Calculated properties

δ-NbN(100)/ScVO4(110) was studied in r2SCAN+rVV10 (remark: this method failed a lab check: work of separation), where its ideal work of separation equals 1.61 J m-2.